Calculated properties

DFT-LDA gives cubic LiInW2O6 [Fm-3m] (remark: doubtful: the cell and its end members may not have kept one structure) a LiWO3–InWO3 mixing energy (R-3c endmembers as reference) of 53.47 meV/atom.